PBEsol with a finer k-mesh on r²SCAN+rVV10 geometries run on zero-bias junction of FE HfO₂(001) (Pca2_1) with Ti-terminated TiN(111) on both sides, 8 cation planes thick, rock-salt TiN strained to fit the film, abrupt single-domain model, polarization counted from cubic fluorite, with 1 O removed for each outermost cation at its top interface, at the top electrode (remark: the same calculation in r2SCAN+rVV10 missed its lab check; electrons in the film probably pin an interface's barrier; includes any change in the interface's bonding) finished: electron barrier change ΔΦn upon polarization switching (away from the electrode minus toward it) = 0.80 eV
r²SCAN-D4//ωB97X-D3(BJ) run on protolytic ligand substitution of ScBr₃(g) with HN(CH₃)₂(g) that produces Sc(N(CH₃)₂)Br₂(g) and releases HBr(g) (remark: the same calculation in ωB97M-V missed its lab check on transition metals' reaction enthalpies) finished: enthalpy change from reactants to products at 298 K = 76.6 kJ mol⁻¹
RPBE//r²SCAN+rVV10 run on α-cristobalite SiO2(101) with 4.9 single silanols per nm², reaction Sn-O-H* + Ti(OMe)4 → Sn-O-Ti(OMe)3* + MeOH (next cycle's ligand exchange; following O-H* + SnCl4 → O-SnCl3* + HCl and then O-SnCl3* + H2O → O-SnCl2(OH)* + HCl and then O-SnCl2(OH)* + H2O → O-SnCl(OH)2* + HCl and then O-SnCl(OH)2* + H2O → O-Sn(OH)3* + HCl; the grafted Sn is bonded to one O and one OH of the surface), 1.63 nm² cell (remark: not checked against measurements; other bonds change too; the starting surface has a lower form) finished: overall reaction energy ΔE (isolated reactants → isolated products) = 0.32 eV, reaction energy ΔEr before product desorption, referenced to the separated reactants = 0.19 eV, ΔE for desorption of the volatile product = 0.13 eV
r²SCAN run on amorphous In-Ga-Zn-O (In:Ga:Zn = 2:3:1), O atom (neighbours Ga at 1.82 Å (which has 4 O), Ga at 1.86 Å (4 O), Zn at 1.91 Å (3 O); 3.62 Å from the defect) at an O vacancy (charge 0; the missing O was bonded to 2 Ga and 1 Zn; nearest metals Ga at 0.9 Å, Ga at 2.0 Å, Zn at 2.2 Å, Zn at 2.9 Å and Ga at 3.2 Å) (remark: not checked against measurements; a learned potential made the glass; includes a lasting rearrangement of the glass; with the core hole its sign may differ) finished: O 1s BE shift (initial state only) vs. mean O BE of the defect-free film = 0.54 eV, change in the atom's initial-state O 1s binding energy on introducing the defect = 0.72 eV
rev-vdW-DF2 run on dissociation of adsorbed CH₃OH into adsorbed CH₂OH and H on Ir(111) with 1.9 preadsorbed Cp ligands per nm², simulation cell of 1.61 nm² in the surface plane (remark: this method missed its lab check on clean surfaces' barriers; the layer has a lower arrangement that the search missed; any barrier to entering the layer is left out) finished: apparent activation energy relative to the gas-phase reactant = 0.19 eV
HSE06 on r²SCAN geometries run on a-GaZnO (Ga:Zn = 1:1), Zn atom (bonded to 4 O; to 5 O without the defect; 2.85 Å from the defect) at an O vacancy (charge +2; the missing O was bonded to 1 Ga and 3 Zn; nearest metals Ga at 2.2 Å, Zn at 2.7 Å, Zn at 2.8 Å, Zn at 2.8 Å and Zn at 3.1 Å) (remark: such values missed their lab check; a learned potential made the glass; includes a lasting rearrangement of the glass) finished: C_Q (e²qQ/h) of ⁶⁷Zn = -28.3 MHz
r²SCAN molecular dynamics run on bare Mo(110), one impact of a neutral 50 eV Ar atom, incident at 75° from the normal, on a line that passes 1.83 Å from Mo at the top and 1.43 Å from Mo at the top, slab at 0 K, depths below the host's highest atom, negative above it (remark: one trajectory, not a mean) finished: projectile–nearest-atom separation at 0.8 fs = 4.27 Å, projectile–nearest-atom separation at 5 fs = 4.12 Å, projectile–nearest-atom separation at 9.2 fs = 4.06 Å, projectile–nearest-atom separation at 13.4 fs = 3.97 Å, projectile–nearest-atom separation at 17.6 fs = 3.62 Å, projectile–nearest-atom separation at 21.8 fs = 3.37 Å
r²SCAN run on InAs in F4̄3m, cleavage on the (111) plane, interlayer spacing 2.65 Å at the cut, In termination on one face and As on the other finished: dangling-bond density of the as-cut surface = 6.2 per nm², longitudinal stiffness coefficient C_nnnn along the plane normal n = 109 GPa